Computed values

We ran DFT (PBE) on Cl4 Rb1 Tl1 (I4₁/a, tetragonal) and found that its density is 3.31 g/cm³, its energy above competing phases is -24 meV/atom and its cohesive energy is 2.61 eV/atom.